Task: estimate the r²SCAN result for the (01-15) surface plane of Ta3C2 (R-3m).
Answer: surface energy σ 2.21 J/m²

Task: estimate the r²SCAN result for the (11-20) surface of Zr2IrAl3 (R-3m).
Answer: surface energy σ 2.03 J/m²

Task: estimate the r²SCAN result for the (310) surface of Na2AuAs (Cmcm).
Answer: surface energy σ 0.58 J/m²

Q: What does r²SCAN+rVV10 give for the (001) surface plane of LiGdHg10Se4S8 (P1)?
A: The surface energy σ is 0.37 J/m².

Q: What does r²SCAN+U give for the (10-1) surface plane of Ba2Sr2BiNi8V7O32 (P1)?
A: The surface energy σ is 0.88 J/m².

Task: estimate the r²SCAN result for the (10-10) surface plane of LaCo2Al9 (P6/mmm) (remark: perhaps lowered by a distortion).
Answer: surface energy σ 0.90 J/m²

Q: What does PBEsol give for the (001) surface plane of Y3Ge5Br (Pmmn)?
A: The surface energy σ is 0.11 J/m².

Task: estimate the r²SCAN result for the (113) surface of Ba4Sr4Ca4H5F19 (P-42m).
Answer: surface energy σ 0.45 J/m²

Q: What does r²SCAN+rVV10 give for the (111) surface plane of Cs2PdI4 (P4/mmm)?
A: The surface energy σ is 0.16 J/m².

Q: What does r²SCAN give for the (11-1) surface plane of Li6TaSb17O48 (C2) (remark: may be polar)?
A: The surface energy σ is 0.88 J/m².

Q: What does r²SCAN+rVV10 give for the (131) surface plane of Ag2GeTe3 (Cc) (remark: may be polar)?
A: The surface energy σ is 0.49 J/m².

Task: estimate the r²SCAN+U+rVV10 result for the (20-1) surface plane of Cu6GaO8 (Immm).
Answer: surface energy σ 1.03 J/m²

Q: What does r²SCAN give for the (114) surface plane of V7Ir (I4/mmm)?
A: The surface energy σ is 2.94 J/m².

Q: What does r²SCAN give for the (2-1-14) surface of InGaTeO6 (P-31c)?
A: The surface energy σ is 1.33 J/m².

Task: estimate the r²SCAN result for the (201) surface plane of HfO2 (hafnium(IV) oxide) (Pa-3) (remark: perhaps lowered by a distortion).
Answer: surface energy σ 1.28 J/m²

Task: estimate the r²SCAN result for the (11-20) surface plane of TiO (titanium(II) oxide) (P-62m).
Answer: surface energy σ 1.86 J/m²